First-principles data

Task: estimate the B2GP-PLYP-D3(BJ)//ωB97X-D3(BJ) result for the gas-phase dissociative electron attachment e⁻ + PCl2(OiPr) → PCl2 + OiPr⁻ (remark: not checked against measurements).
Answer: thermochemical threshold energy at 0 K 2.07 eV

Q: What does PBE0-D3(BJ)//ωB97X-D3(BJ) give for the gas-phase dissociative ionization e⁻ + Hf(CH2Ph)Cl3 → HfCl3 + CH2Ph⁺ + 2 e⁻ (remark: not checked against measurements)?
A: The thermochemical threshold energy at 0 K is 10.20 eV.

Task: estimate the B2GP-PLYP-D3(BJ)//ωB97X-D3(BJ) result for the gas-phase dissociative electron attachment e⁻ + Si(NEt2)(OMe)3 → Si(NEt2)(OMe)2 + OCH3⁻ (remark: not checked against measurements).
Answer: thermochemical threshold energy at 0 K 3.75 eV

Task: estimate the B2GP-PLYP-D3(BJ)//ωB97X-D3(BJ) result for the gas-phase ion-pair formation e⁻ + AlCl2(NEtMe) → AlCl(NEtMe)⁺ (rearranged) + Cl⁻ + e⁻ (remark: not checked against measurements).
Answer: thermochemical threshold energy at 0 K 8.15 eV

Q: What does PBE0-D3(BJ)//ωB97X-D3(BJ) give for the gas-phase ion-pair formation e⁻ + MoCp(OH)2 → Mo(OH)2⁺ + Cp⁻ + e⁻ (remark: not checked against measurements; a ground state's spin is unsure)?
A: The thermochemical threshold energy at 0 K is 8.72 eV.

Q: What does CCSD(T)//ωB97X-D3(BJ) give for the ionizing electron–In(NH₂)₃ collision producing In(NH₂)₂ + NH₂⁺ + 2e in the gas phase (remark: not checked against measurements)?
A: The thermochemical threshold energy at 0 K is 14.22 eV.

Q: What does ωB97M-V//ωB97X-D3(BJ) give for the OsBr + Br⁻ channel of DEA to gaseous OsBr₂ (remark: not checked against measurements; includes a large, rough spin-orbit shift)?
A: The thermochemical threshold energy at 0 K is 0.33 eV.

Q: What does PBE0-D3(BJ)//ωB97X-D3(BJ) give for the appearance of Cl⁺ from gaseous RhClBr₂ under electron impact (co-products: RhBr₂ + 2 e⁻) (remark: not checked against measurements; a ground state's spin is unsure)?
A: The thermochemical threshold energy at 0 K is 15.11 eV.

Q: What does PBE0-D3(BJ)//ωB97X-D3(BJ) give for the gas-phase dissociative electron attachment e⁻ + ZnMe(NSi2H6) → Zn(NSi2H6) + CH3⁻ (remark: not checked against measurements)?
A: The thermochemical threshold energy at 0 K is 3.23 eV.

Q: What does r2SCAN-D4//ωB97X-D3(BJ) give for the fragmentation of gaseous Bi(NH₂)₂ into Bi(NH₂) and NH₂⁻ upon electron capture (remark: not checked against measurements)?
A: The thermochemical threshold energy at 0 K is 1.33 eV.

Task: estimate the ωB97M-V//ωB97X-D3(BJ) result for the gas-phase dissociative ionization e⁻ + C2F5 → CF3⁺ + CF2 + 2 e⁻ (parent molecule: pentafluoroethyl radical) (remark: not checked against measurements).
Answer: thermochemical threshold energy at 0 K 11.29 eV

Task: estimate the CCSD(T)//ωB97X-D3(BJ) result for the gas-phase dissociative ionization e⁻ + COBr2 → COBr + Br⁺ + 2 e⁻ (remark: not checked against measurements).
Answer: thermochemical threshold energy at 0 K 13.98 eV

Task: estimate the B2GP-PLYP-D3(BJ)//ωB97X-D3(BJ) result for the gas-phase dissociative ionization e⁻ + CS2 → CS⁺ + S + 2 e⁻ (remark: not checked against measurements; spin-contaminated).
Answer: thermochemical threshold energy at 0 K 16.11 eV

Q: What does ωB97M-V//ωB97X-D3(BJ) give for the gas-phase dissociative ionization e⁻ + SiBr(OMe)3 → Si(OMe)3⁺ + Br + 2 e⁻ (remark: not checked against measurements)?
A: The thermochemical threshold energy at 0 K is 10.40 eV.

Q: What does ωB97M-V//ωB97X-D3(BJ) give for the gas-phase dissociative ionization e⁻ + Ru(CO)(CNMe) → Ru(CO)⁺ + CNMe + 2 e⁻ (CNMe: methyl isocyanide) (remark: not checked against measurements; unsure, as CCSD(T) disagrees; a ground state's spin is unsure)?
A: The thermochemical threshold energy at 0 K is 8.90 eV.

Q: What does PBE0-D3(BJ)//ωB97X-D3(BJ) give for the ClO₂ + O⁻ channel of DEA to gaseous ClO₃ (remark: not checked against measurements)?
A: The thermochemical threshold energy at 0 K is 0.28 eV.